Calculated properties

- NPV3 in Cmcm, compare: mixture: LDA against the same mixture relaxed again energy in LDA above the mixture of its competing phases 1 meV per atom